DFT results

C19H19FeN (#4) was studied in r²SCAN+rVV10, where its mean Bader charge (N) equals -1.24 e, its mean Bader charge (H) equals 0.06 e, its mean Bader charge (Fe) equals 0.84 e and its mean Bader charge (C) equals -0.04 e.

Within DFT-r2SCAN, GaIn6Ca (#123) is found to have a mean Bader charge (Ca) of 1.32 e, a mean Bader charge (In) of -0.20 e and a mean Bader charge (Ga) of -0.14 e.

BiZnBa2Sb (#36) was studied in r²SCAN+rVV10, where its nearest neighbours (Zn–Bi) equals 2.87 Å, its nearest neighbours (Zn–Sb) equals 2.93 Å and its nearest neighbours (Ba–Bi) equals 3.40 Å.

Au7GeBi2 (P-4m2) was studied in DFT-r2SCAN, where its colour CIELAB (L*) equals 86, its colour CIELAB (a*) equals 1, its colour CIELAB (b*) equals 6 and its colour CIELAB (C*) equals 7.

Within r²SCAN shifted to the HSE06 gap, V2CsSbO8 (#147) is found to have an onset of direct absorption at 1 per μm of 4.59 eV, a computed onset above band gap of 0.12 eV, an onset of direct absorption at 10 per μm of 5.19 eV, a direct absorption at 589 nm of 0.00 per μm and an efficiency of an ideal solar cell 0.5 μm thick by direct absorption of 0.0 %.

IrPtI6Br (#149) was studied in r²SCAN+SOC, where its valence spin splitting equals 0.00 meV, its valence spin splitting coefficient α equals 0.08 eV Å and its conduction spin splitting equals 59 meV.

Within r²SCAN+rVV10, Ac2CeK3Se6 (#12) is found to have a mean Bader basin volume (K) of 22.0 Å³, a mean Bader basin volume (Ce) of 21.8 Å³, a mean Bader basin volume (Ac) of 26.0 Å³ and a mean Bader basin volume (Se) of 42.7 Å³.

Within DFT-r2SCAN, EuKO2 (#194) is found to have a computed least direct gap of 0.54 eV.

Within DFT-r2SCAN, Ca2C2I (#2) is found to have a reflectance (450 nm) of 12 %, a reflectance (550 nm) of 11 %, a reflectance (633 nm) of 12 % and a reflectance (650 nm) of 13 %.

EuLiFr2Cl6 (#225) was studied in DFT-HSE06, where its computed band gap equals 2.30 eV.

Within DFT-r2SCAN, Ti3SnN (Cmcm) is found to have a formation energy of -1.08 eV per atom.

SnTa6Ti (#38) was studied in DFT-r2SCAN, where its electrons per atom (filled shells, Ti 3d) equals 2.9, its band centre from the Fermi level (filled shells, Ti 3d) equals -1.38 eV, its electrons per atom (filled shells, Ta 5d) equals 4.0, its band centre from the Fermi level (filled shells, Ta 5d) equals -1.90 eV, its electrons per atom (filled shells, Sn 5s) equals 1.3 and its band centre from the Fermi level (filled shells, Sn 5s) equals -8.60 eV.

Ra4GdIr3O12 (R-3m) was studied in DFT-r2SCAN, where its electrons per atom (filled shells, O 2p) equals 5.0 and its band centre from the Fermi level (filled shells, O 2p) equals -3.80 eV.

Within DFT-r2SCAN, In2Rh5As (#55) is found to have a unscreened plasma energy of free electrons of 2.48 eV, a least unscreened plasma energy over polarisations of 2.04 eV, a lowest plasmon of 18.53 eV, a plasmonic quality −ε1/ε2 at 633 nm of 0.29, a sunlight absorbed by an opaque piece of 40 % and a daylight through a 10 nm film of 21 %.

ErCuPb (P63mc) was studied in DFT-HSE06 (remark: 4f levels left out), where its computed band gap equals 0.00 eV.

Ca3Rh2Au (P4/mmm) was studied in DFT-r2SCAN, where its computed band gap with spin-orbit coupling equals 0.00 eV.

Sc2InS (R-3m) was studied in DFT-r2SCAN, where its electrons per atom (filled shells, S 3p) equals 4.7 and its band centre from the Fermi level (filled shells, S 3p) equals -5.47 eV.

ZnIrTaMg (#216) was studied in DFT-r2SCAN, where its nearest neighbours (Mg–Ir) equals 2.72 Å, its nearest neighbours (Mg–Zn) equals 2.72 Å and its nearest neighbours (Ta–Ir) equals 2.72 Å.

Within r²SCAN shifted to the HSE06 gap, cadmium orthovanadate (#64) is found to have a refractive index at long wavelengths of 2.07, an electronic permittivity of 4.29, a refractive index at 589 nm of 2.13, a birefringence at long wavelengths of 0.056, a birefringence at 589 nm of 0.059 and a Abbe number of 24.

Within DFT-r2SCAN, Zn2TiZr2 (#65) is found to have a states at the Fermi level per eV per atom of its element (Zr 4d) of 1.27, a states at the Fermi level per eV per atom of its element (Ti 3d) of 1.03 and a states at the Fermi level per eV per atom of its element (Zn 3d) of 0.023.

Within DFT-r2SCAN, Zn9Pd3La (#12) is found to have a plasma frequency of 4.41 eV, a rms Fermi velocity of 5.06 ×10⁵ m/s, a resistivity times mean free path of 13.9 ×10⁻¹⁶ Ω m², a lowest plasma frequency of 4.12 eV, a highest plasma frequency of 4.66 eV and a resistivity times mean free path along best axis of 12.7 ×10⁻¹⁶ Ω m².

Sr3Ni2Ga3 (Cmcm) was studied in DFT-r2SCAN, where its field gradient Vzz (Ni) equals -1.31 ×10²¹ V/m², its field gradient's asymmetry (Ni) equals 0.37, its quadrupole coupling size (Ni) equals 5.15 MHz and its highest NQR line (Ni) equals 2.63 MHz.

Cs2SeHI (#11) was studied in r²SCAN+rVV10, where its formation energy equals -1.25 eV per atom.

Within DFT-r2SCAN, Y2NiAs (Amm2) is found to have an electrons per atom (filled shells, Y 4d) of 2.1, a band centre from the Fermi level (filled shells, Y 4d) of -2.40 eV, an electrons per atom (filled shells, Ni 3d) of 8.9, a band centre from the Fermi level (filled shells, Ni 3d) of -1.88 eV, an electrons per atom (filled shells, As 4s) of 1.5 and a band centre from the Fermi level (filled shells, As 4s) of -11.62 eV.